First-principles data

Task: estimate the RPBE on rescaled rev-vdW-DF2 geometries result for outward diffusion of O at the TiN(100) surface (oxygen at 1.4 atoms/nm², resurfacing from the most favorable site at most 2.15 Å deep to the most favorable surface site) (remark: not checked against measurements; a host atom moved far off its site).
Answer: overall energy barrier without zero-point correction 0.00 eV

Task: estimate the r2SCAN with half a core hole result for an O atom (neighbours Zn at 1.95 Å (which has 4 O), Zn at 1.96 Å (4 O), In at 2.10 Å (3 O), In at 2.51 Å (5 O); 2.86 Å from the defect) at an O vacancy (charge 0; the missing O was bonded to 1 In and 2 Zn; nearest metals In at 1.2 Å, Zn at 1.8 Å, Zn at 1.8 Å, In at 3.4 Å and Zn at 3.5 Å) in amorphous indium-zinc oxide (1:1 In:Zn) (broadening = 1 eV, energy calibrated to expt. ZnO peak) (remark: such values missed their lab check; a learned potential made the glass).
Answer: photon energy of the 5th of 5 absorption maxima at the oxygen K edge 546.5 eV

Task: estimate the r2SCAN+rVV10 result for a surface O atom (bonded to H and Si, and to Al of the adsorbate; level with the adsorbate-free surface's top heavy atom) beside intact adsorbed AlEt3 on dried amorphous SiO2, with strained, exposed Si and 1.4 free OH per nm² (coverage 0.69 per nm²) (remark: one small patch, and a learned potential made the glass; the surface is metastable, as it has a lower form; at best metastable, as a reacted form is lower).
Answer: O–H bond length 0.97 Å, O–Si bond length 1.67 Å and r(O_surf–Al_ads) 2.05 Å

Task: estimate the r2SCAN meta-GGA result for an O atom (bonded to 1 In, 1 Ga and 1 Zn; 2.49 Å from the defect) at an O vacancy with one H 2.1 Å away (charge -1; as H on metal; the missing O was bonded to 2 In and 1 Ga; the metals nearest to the vacant site are Ga at 1.5 Å, In at 1.7 Å, In at 2.3 Å, Ga at 3.8 Å and In at 3.9 Å) in a-In–Ga–Zn–O with cation ratio In:Ga:Zn = 2:1:1 (remark: not checked against measurements; a learned potential made the glass; metals trap two of the electrons, and in HSE06 such forms are almost never as stable as charge +1; without the cell's charged background, about 0.2 eV higher per unit of positive charge; with the core hole its sign may differ).
Answer: initial-state O 1s core-level shift (CLS) from the mean O binding energy in the defect-free film -0.07 eV and O 1s binding energy shift in the initial-state approximation, relative to the same atom without the defect 0.06 eV

Task: estimate the PBE0-D3(BJ) on r2SCAN+rVV10 geometries result for the reaction Al-O + NH3 → Al-NH2 + H-O of one molecule with one Al-O bond in Al3O3N (amorphous) (one representative 1.98 Å bond, attacked Al coordinated by 3 O and 2 N, leaving O by 3 Al at 88° and 123° to that bond) (remark: the same calculation in r2SCAN+rVV10 missed its lab check on reaction energies; a learned potential made the glass; other bonds change too; the search is unsure in glasses with a metal).
Answer: reaction energy relative to the gas-phase molecule and the pristine glass (negative = exothermic) 2.17 eV

Task: estimate the PBE0-D3(BJ)//ωB97X-D3(BJ) result for an intermediate of the gas-phase protolysis TaI5 + HN(CH3)2 → Ta(N(CH3)2)I4 + HI (singlet state, with the old H-N and the new Ta-N as its only reacting bonds) (remark: not checked against measurements).
Answer: enthalpy change from the free reactants at 298 K 3.4 kJ mol⁻¹

Q: What does r2SCAN+rVV10 give for a shorted capacitor of polar (Pca21) Hf0.5Zr0.5O2 (001) on Ti-ended TiN(111) and under Ir(111) (8 cation planes thick, ordered alloy, rock-salt TiN and fcc Ir strained to fit the film, abrupt single-domain model, polarization counted from cubic fluorite, polarized toward the top interface, at the interface that the polarization points toward) (remark: not checked against measurements; the top electrode is strained by up to 6.9%)?
A: The vertical distance between the outermost film cations and the electrode's surface plane is 2.34 Å, the corrugation of the electrode plane nearest the film is 0.09 Å, the net charge of the nearer electrode half by Bader partitioning, normalised to interface area is -2.42 e/nm², the mean Bader charge on the outermost oxygen atoms of the film is -1.18 e and the maximum vertical offset Δz of the film's O from its outermost cations (positive toward the electrode) is 0.23 Å.

Q: What does r2SCAN meta-GGA give for the N–N complex (N_i–N_i) in wurtzite AlN (charge +1, C1 symmetry, local vibrational mode: the 3rd highest of 3, shared by the defect's N and N)?
A: The fraction of the mode's kinetic energy on the other of the two defect N atoms is 0.46, the fractional contribution to the kinetic energy of the mode from one nitrogen atom located 1.40 Å from the defect nitrogen is 0.34, the kinetic energy distribution (KED) fraction for one of the two N atoms in the defect is 0.16 and the tilt of the oscillation direction away from the c-axis for the other N atom of the defect complex is 55 deg.

Q: What does DD-PBE0 on HSE06 geometries give for substitutional Nb on the Hf site (NbHf) in m-HfO2 (charge 0, spin 1/2, about C1 symmetry, nucleus: O with 1 Nb at 2.00 Å and 2 Hf at 2.07 to 2.13 Å, 2.0 Å from the atom with the most spin) (remark: the sign means little, as η is near 1)?
A: The quadrupolar coupling constant χ of oxygen-17 is 1.43 MHz.

Task: estimate the rev-vdW-DF2 result for H2O adsorbed on Si-terminated IrSi(011) (axes b < a < c) precovered with 15.3 Si per nm² (1.57 nm² cell) (remark: the surface itself rearranges; the layer is metastable).
Answer: minimum bond length from adsorbed-species oxygen to surface silicon 2.02 Å and maximum O–H bond distance in the adsorbate 1.00 Å

Q: What does rev-vdW-DF2 on r2SCAN+rVV10 geometries give for the reaction In-O + NH3 → In-NH2 + H-O of one molecule with one In-O bond in InGaZnO4 (amorphous) (one representative 2.13 Å In–O bond, attacked In bonded to 5 O, leaving O bonded to 1 Ga, 2 Zn and 1 In at 110°, 114° and 116° to the bond) (remark: not checked against measurements; a learned potential made the glass; other bonds change too; the search is unsure in glasses with a metal)?
A: The E(pre-reaction complex) − E(empty glass) − E(free molecule) is -0.03 eV.

Task: estimate the DFT (PBEsol) result for Si/Sn co-substituted Pca2₁ HfO2 (Si on 6.25% of cation sites, Sn on 6.25% of cation sites) (fully relaxed (zero stress), one Hf28Si2Sn2O64 SQS realization, single ferroelectric domain, Voigt axes 1 ∥ long lattice vector and 3 ∥ P counted from fluorite) (remark: not checked against measurements; the polar phase is strongly distorted).
Answer: piezoelectric strain coefficient d33,f of a laterally clamped film, along c -8.55 pm/V

Task: estimate the HSE06 hybrid DFT result for the P–Sc complex (PC–ScSi) in 4H-SiC (global-minimum configuration found for each charge state) (remark: not checked against measurements).
Answer: ΔEf (q = 0) at a hydrostatic volume change ΔV/V0 = -1.5% 442 meV, ΔEf (q = 0) at a hydrostatic volume change ΔV/V0 = +1.5% -432 meV, strain-induced shift in formation energy under -2% in-plane biaxial strain on (001), charge state q = 0 1391 meV, strain-induced shift in formation energy under +2% in-plane biaxial strain on (001), charge state q = 0 -1323 meV, formation enthalpy change of the defect in charge state 0 with uniaxial loading along [100] to -1% strain, preferred orientation 264 meV and formation enthalpy change of the defect in charge state 0 with uniaxial loading along [100] to +1% strain, preferred orientation -272 meV

Task: estimate the CCSD(T)//ωB97X-D3(BJ) result for the metathesis reaction W(CH3)3F3 + Al(CH3)3 → W(CH3)4F2 + Al(CH3)2F in the gas phase (remark: not checked against measurements).
Answer: heat of reaction ΔH at 298 K -56.3 kJ mol⁻¹

Task: estimate the HSE06 hybrid DFT result for Ga on Zr's site next to N on O's site in monoclinic ZrO2 (P21/c) (charge +1, spin 1/2, on the O site with 3 Zr at a mean 2.09 Å, about C1 symmetry, nucleus: Zr with 6 O at 2.03 to 2.30 Å and 1 N at 2.23 Å, 2.23 Å from the atom with the most spin) (remark: this charge is never the stable one; the isotropic part is numerically unsure by about 3 MHz; the isotropic part lacks core polarization).
Answer: smallest-magnitude principal value of the ⁹¹Zr hyperfine tensor 6.99 MHz, ⁹¹Zr principal hyperfine coupling constant of intermediate magnitude 7.36 MHz and ⁹¹Zr hyperfine interaction tensor eigenvalue of greatest magnitude 8.67 MHz

Task: estimate the LAK ΔSCF on r2SCAN geometries result for an O atom (neighbours Ga at 1.82 Å (which has 4 O), Ga at 1.86 Å (4 O), Zn at 2.03 Å (4 O)) in amorphous gallium-zinc oxide (5:1 Ga:Zn) (undefected host, quenched structure no. 8) (remark: not checked against measurements; a learned potential made the glass).
Answer: EB(O 1s) − ⟨EB(O 1s, defect-free film)⟩ 0.12 eV

Q: What does ωB97M-V/SMD//B3LYP-D4 give for the oxidation by H2O2(aq) combined with F⁻ of the germanium-silicon bond in the Ge(SiH3)3-SiH3 cluster used to model SiGe (3 further explicit waters, etchant at 1 mol/L, its parts already together, a second alternative to the lowest path found, multistep oxidation) (remark: this method missed its lab check; ωB97M-V's barriers for Ge and SiGe are far above those from measured etch rates)?
A: The ΔG‡(25 °C, largest rise from reactants or any earlier minimum) is 87.4 kJ mol⁻¹.

Task: estimate the r2SCAN ΔSCF on r2SCAN+rVV10 geometries result for an I atom (bonded to Si, and to Al of the surface; one of 2 alike) of intact adsorbed SiH2I2 on adsorbate-free Al(111) (surface coverage 0.91 nm⁻²) (remark: its lab check passed, but had no case like this).
Answer: BE(I 3d5/2) relative to the Fermi edge with single-line experimental calibration 619.42 eV

Q: What does harmonic transition-state theory on r2SCAN+rVV10//rev-vdW-DF2 give for cleavage of WCl5* into WCl4* + Cl* on a tetragonal WSi2(112) slab terminated by Si and pre-covered by 4.8 CH3 per nm² (in-plane cell area 1.24 nm²) (remark: the same calculation in rev-vdW-DF2 missed its lab check on clean surfaces' barriers; an adsorbed state may be short-lived; the surface itself rearranges; the layer rearranges into a higher form than its reference, and a lower one may exist; getting through the layer probably has a higher barrier; may be too fast, as any rise to the separated fragments isn't counted)?
A: The log10(kf/s⁻¹) at 200 °C is 1.6, the log10(kf/s⁻¹) at 300 °C is 3.4 and the log10(kf/s⁻¹) at 400 °C is 4.7.

Task: estimate the HSE06 + transition-state theory with a kT/h prefactor result for an In dangling bond (backed by two P and one O) near the interface of Al2O3 on In-terminated InP(001) (0.4 Å into the InP from interface 2, the lower cation-terminated (001) face of InP against Al2O3, total charge +1, reaction: In-H + H in a bond of the channel → bare In + H2) (remark: one path at one site in one model; the bonds that change differ from those named; the reactants have a lower arrangement; not checked against measurements).
Answer: order of magnitude, log10(k/s⁻¹), of the forward rate with zero-point vibrational energy correction at 125 °C 5.5 and order of magnitude, log10(k/s⁻¹), of the forward rate with zero-point vibrational energy correction at 400 °C 8.7

Q: What does r2SCAN+rVV10 give for a top La atom (originally bonded to 8 Cl) carrying 1 tfac (the surface has 1 Cl fewer; tfac = trifluoroacetylacetonate) on (10-10) LaCl3 (surface area of 1.96 nm² per cell)?
A: The Bader atomic charge of La is 2.17 e, the summed ligand Bader charge is -0.70 e, the Δz of the La atom (positive outward) is 0.02 Å, the shortest surface bond of the La atom is 2.90 Å and the number of remaining La–surface bonds is 7.

Q: What does r2SCAN meta-GGA give for W diffusion along the coincidence interface of Ru(0001) with Ta-terminated WC-type TaN(0001) (lattices matched 16:13 by surface cells, in-plane rotation 13.9°, TaN lattice strained to fit by 2.2% and 2.2%) (remark: this method missed its lab check; an idealized interface; metastable, as the host can rebuild around the defect)?
A: The ΔE for moving the solute from its most stable bulk Ru site to the segregation site (negative = downhill) is -0.12 eV.

Task: estimate the optB88-vdW//rev-vdW-DF2 result for N2O on MeCp-covered Rh(111) (MeCp coverage 1.9 nm⁻²) (in-plane cell area 1.57 nm²) (remark: the same calculation in rev-vdW-DF2 missed its lab check on clean surfaces; the clean surface's cell may differ in width).
Answer: adsorption energy difference from the bare surface (positive if weaker) -0.35 eV

Q: What does DD-r2SCAN give for the Sn–N complex (Sn_Si–N_i) in Si-I (overall spin moment 1 μB when the defect charge is 0, 0 μB when it is -1, metastable arrangement when it is 0)?
A: The (0/−) CTL above the VBM is 1.03 eV and the (0/−) CTL below the CBM is 0.12 eV.

Q: What does DD-r2SCAN give for substitutional F on the O site (FO) in cubic Y2O3 (Ia-3) (net magnetization 0 μB (q = +1), 1 μB (q = 0)) (remark: such values missed their lab check)?
A: The vertical excitation energy from the defect level to the CBM, initial charge state 0 is 2.45 eV.

Q: What does LAK on r2SCAN geometries give for a Zn atom (bonded to 4 O; 2.70 Å from the defect) at an O vacancy holding one H (charge -1; as H on metal; the missing O was bonded to 3 In; nearest metals In at 1.7 Å, In at 1.9 Å, In at 2.3 Å, Zn at 3.0 Å and In at 3.8 Å) in amorphous indium-zinc oxide (5:1 In:Zn) (remark: such values missed their lab check; a learned potential made the glass; it may ionize in a larger cell; metals trap two of the electrons, and in HSE06 such forms are almost never as stable as charge +1)?
A: The ⁶⁷Zn NMR quadrupolar coupling parameter C_Q is -22.8 MHz.

Task: estimate the r2SCAN with a full core hole result for an O atom (neighbours In at 2.13 Å (which has 5 O), In at 2.16 Å (5 O), In at 2.23 Å (6 O), In at 2.27 Å (6 O); 2.84 Å from the defect) at an O vacancy (charge 0; the missing O was bonded to 1 In, 1 Ga and 1 Zn; nearest metals Ga at 1.7 Å, Zn at 1.7 Å, In at 2.2 Å, In at 3.0 Å and Zn at 3.3 Å) in amorphous In-Ga-Zn oxide (In:Ga:Zn = 2:1:3) (remark: such values missed their lab check; a learned potential made the glass).
Answer: O K-edge NEXAFS onset shift referenced to the same atom without the defect -0.31 eV and change in oxygen K-edge X-ray absorption centroid energy from that of the same atom without the defect -0.20 eV

Q: What does r2SCAN+rVV10//rev-vdW-DF2 give for the reaction cyclo[CCH(O)CHCHCH]* + O* → cyclo[C(O)CCHCHCH]* + OH* on Cu(111) (remark: not checked against measurements)?
A: The reaction energy with each species adsorbed separately is -0.96 eV.

Q: What does r2SCAN meta-GGA give for polar orthorhombic (Pca21) HfO2 with Sc on 12.5% of the cation sites and compensating vacancies on 3.12% of the O sites (uniform cation-plane-crossing switching path through Pbcm (oxygen crosses), (111) film, ε_biax = -2%, one quasirandom Hf28Sc4O62 cell) (remark: not checked against measurements; includes an atom's hop to another site)?
A: The barrier height for polarization switching is 174.4 meV per formula unit, the E_reversed − E_initial (dopants fixed in place) is 7.4 meV per formula unit and the half the switched polarization along c is 72.6 μC/cm2.

Q: What does r2SCAN molecular dynamics give for the recoil ejection of Ru from the surface of O-modified Ru(0001) (1.3 O nm⁻² added to the bare surface) (surface-normal outward recoil, Ru with 9 Ru-Ru / 1 Ru-O bonds to the surface, 1.09 Å below the topmost atom, lateral cell 0.76 nm², 0 K) (remark: this method missed its lab check on differences between elements' cohesive energies; it probably has to squeeze past another atom; from the kinematics of one elastic head-on hit from behind, so not a sputtering threshold)?
A: The kinematic minimum of the He ion energy for producing the threshold recoil is 61.5 eV, the kinematic minimum of the Ne ion energy for producing the threshold recoil is 16.2 eV, the kinematic minimum of the Ar ion energy for producing the threshold recoil is 11.1 eV, the kinematic minimum of the Kr ion energy for producing the threshold recoil is 9.09 eV, the kinematic minimum of the Xe ion energy for producing the threshold recoil is 9.16 eV and the minimum electron kinetic energy needed to reach the recoil threshold is 317 keV.

Q: What does PBEsol on rescaled r2SCAN geometries give for a freestanding NW (wire axis ∥ [0001], D = 0.48 nm) of NbSi2 (P6222) (8 atoms/cell, cell formula Nb3Si5, 300 K, I ∥ wire axis) (remark: not checked against measurements; partly reconstructed from the ideal cut; very sensitive to the Fermi level)?
A: The G_ball is 1.02 G₀, the Sharvin conductance per unit area is 0.450 ×10¹⁵ S/m², the area-normalized ballistic conductance relative to bulk is 1.28 and the ratio of electrical conductivity to that of the bulk for a common constant relaxation time is 0.787.

Q: What does LAK ΔSCF on r2SCAN geometries give for an O atom (neighbours Ga at 1.89 Å (which has 4 O), Ga at 1.90 Å (5 O), In at 2.33 Å (6 O), In at 2.48 Å (6 O)) in amorphous In-Ga-Zn oxide (In:Ga:Zn = 2:1:2) (defect-free, quenched sample 7) (remark: not checked against measurements; a learned potential made the glass)?
A: The EB(O 1s) − ⟨EB(O 1s, defect-free film)⟩ is 0.82 eV.